Task: estimate the DFT-r2SCAN result for a trigonal LaZrSbO6(11-20) slab (space group P312, trigonal) (5.4 Å film).
Answer: CBM depth below vacuum 3.64 eV

Task: estimate the TASK result for a hexagonal YPdAs(11-20) slab (space group P6_3mc, hexagonal) (8.6 Å film).
Answer: CBM depth below vacuum 2.85 eV

Q: What does rev-vdW-DF2 give for a two-dimensional crystal of Pt3SeS5 (remark: doubtful)?
A: The CBM depth below vacuum is 4.58 eV.

Q: What does HSE12s+SOC give for the (010) surface of GaAl2P2Sb (space group Cm) (8.0 Å film)?
A: The CBM depth below vacuum is 4.08 eV.

Task: estimate the DFT-r2SCAN result for the (100) surface of PbSnO3 (space group C2/m) (6.3 Å film).
Answer: CBM depth below vacuum 3.86 eV

Task: estimate the DFT-PBEsol result for a trigonal MgPb2Se3(10-10) slab (space group P-3m1, trigonal) (10.8 Å film).
Answer: CBM depth below vacuum 3.86 eV

Task: estimate the DFT-HSE06 result for a tetragonal Cs2Rb2OAt2(100) slab (space group I4/mmm, tetragonal) (11.3 Å film).
Answer: CBM depth below vacuum 1.67 eV

Task: estimate the HSEsol result for a tetragonal Y2Ge3N4O3(100) slab (space group P-42_1m, tetragonal) (11.7 Å film).
Answer: CBM depth below vacuum 2.83 eV

Q: What does HSE06+D3(BJ) give for a two-dimensional crystal of monoclinic HfZr3S8 (space group P2/m, monoclinic) (2 layers)?
A: The CBM depth below vacuum is 5.11 eV.

Q: What does DFT-r2SCAN give for a tetragonal ScAlN2(001) slab (space group P4/nmm, tetragonal) (8.4 Å film)?
A: The CBM depth below vacuum is 1.95 eV.

Task: estimate the r²SCAN+rVV10+SOC result for a tetragonal Sn2GeSi(110) slab (space group I-42d, tetragonal) (6.4 Å film, hydrogen-capped).
Answer: CBM depth below vacuum 3.32 eV

Q: What does mBEEF give for a trigonal RbLiTeCl6(11-20) slab (space group P312, trigonal) (9.9 Å film)?
A: The CBM depth below vacuum is 4.79 eV.

Task: estimate the HISS result for the (100) surface of Ba2InO3Cl (space group P4/nmm) (10.5 Å film).
Answer: CBM depth below vacuum 2.12 eV

Q: What does r²SCAN+D3(BJ)-ATM give for a sheet of ZnPS3?
A: The CBM depth below vacuum is 3.21 eV.

Q: What does PBEsol+D3(BJ) give for a rhombohedral InGa4P4As(11-20) slab (space group R3m, rhombohedral) (7.9 Å film)?
A: The CBM depth below vacuum is 3.99 eV.

Task: estimate the r²SCAN+D4+SOC result for a tetragonal BaAlSiF(100) slab (space group P4/nmm, tetragonal) (4.2 Å film).
Answer: CBM depth below vacuum 2.97 eV

Task: estimate the DFT (LDA) result for a rhombohedral SrMgSe2(10-10) slab (space group R-3m, rhombohedral) (9.5 Å film) (remark: doubtful: the cells may differ in a second way, such as a distortion that only some of them made, so their differences needn't come from the stated change).
Answer: CBM depth below vacuum 3.76 eV

Q: What does r²SCAN+rVV10 give for the (100) surface of CoPSe (space group P21/c) (11.1 Å film)?
A: The CBM depth below vacuum is 4.68 eV.

Task: estimate the r²SCAN+rVV10 result for a rhombohedral Al5P3AsSb(11-20) slab (space group R3m, rhombohedral) (8.0 Å film).
Answer: CBM depth below vacuum 4.27 eV

Task: estimate the DFT-PBEsol result for a (11-20)-oriented film of LiBr (about 8 Å thick, with Cl for the outermost Br).
Answer: CBM depth below vacuum 1.93 eV

Task: estimate the DFT-r2SCAN result for the (11-20) surface of In4P3Sb (space group R3m) (10.7 Å film).
Answer: CBM depth below vacuum 3.99 eV

Task: estimate the DFT-HSE06 result for a trigonal KCdSbCl6(11-20) slab (space group P312, trigonal) (3.4 Å film).
Answer: CBM depth below vacuum 3.97 eV

Task: estimate the SCAN+rVV10 result for the (010) surface of SrCa2Te3 (space group Immm) (12.8 Å film).
Answer: CBM depth below vacuum 2.70 eV

Task: estimate the DFT-HSE06 result for a rhombohedral MgCdHg2Te4(11-20) slab (space group R3m, rhombohedral) (11.5 Å film).
Answer: CBM depth below vacuum 3.99 eV